Relaxed structures from a DFT study of the reaction C2H5* → C2H5(g) (desorption of a radical) at a surface Al atom on otherwise clean AlAs(110)

They can include metastable forms and reference structures, such as a clean host or a free molecule. Learned potentials proposed many of the starting structures, and made any amorphous part.

A slab (Al30As30C2H17, net moment 1 μB), relaxed in r2SCAN+rVV10 with the first 24 atoms held:
79
Lattice="12.0183 0 0 0 11.331 0 0 0 25" pbc="T T F"
H 0 0.912 6
H 4.006 0.912 6
H 8.012 0.912 6
H 2.003 3.366 6.041
H 6.009 3.366 6.041
H 10.015 3.366 6.041
H 0 6.578 6
H 4.006 6.578 6
H 8.012 6.578 6
H 2.003 9.031 6.041
H 6.009 9.031 6.041
H 10.015 9.031 6.041
Al 0 0 7.29
Al 4.006 0 7.29
Al 8.012 0 7.29
As 2.003 4.249 7.29
As 6.009 4.249 7.29
As 10.015 4.249 7.29
Al 0 5.665 7.29
Al 4.006 5.665 7.29
Al 8.012 5.665 7.29
As 2.003 9.915 7.29
As 6.009 9.915 7.29
As 10.015 9.915 7.29
As 4.004 1.343 9.319
As 8.013 1.344 9.319
As 0.004 1.35 9.313
Al 2.005 2.767 9.27
Al 6.008 2.754 9.251
Al 10.017 2.762 9.269
As 0 7.011 9.32
As 4.004 7.002 9.331
As 8.011 7.021 9.309
Al 2.007 8.423 9.266
Al 5.998 8.426 9.27
Al 10.02 8.427 9.264
As 2.002 4.16 11.298
As 6.008 4.181 11.253
As 10.018 4.164 11.3
Al 0.006 5.594 11.303
Al 3.992 5.594 11.332
Al 8.021 5.594 11.278
As 2 9.812 11.301
As 6.003 9.813 11.309
As 10.023 9.828 11.289
Al 3.999 11.244 11.293
Al 8.009 11.241 11.289
Al 0.005 11.258 11.287
As 0.008 1.375 13.279
As 3.982 1.362 13.294
As 8.013 1.361 13.29
Al 5.993 2.746 13.26
As 0.011 7.012 13.323
As 8.024 7.068 13.26
Al 2.001 2.829 13.394
Al 10.017 2.783 13.367
As 4.009 6.964 13.356
Al 2.03 8.434 13.382
Al 5.967 8.439 13.396
Al 10.046 8.465 13.367
Al 8.155 5.245 14.819
Al 4.004 10.842 14.844
Al 8.015 10.836 14.832
Al 0.004 10.862 14.831
Al 0.018 5.15 14.886
As 5.95 4.329 15.128
As 1.972 3.968 15.535
As 10.028 3.971 15.537
Al 3.781 5.623 15.458
As 1.996 9.688 15.506
As 6.014 9.69 15.517
As 10.024 9.685 15.503
C 3.959 6.611 17.143
H 4.814 7.294 17.072
H 3.079 7.255 17.259
H 4.998 5.062 18.285
C 4.107 5.692 18.361
H 3.251 5.021 18.466
H 4.192 6.258 19.292
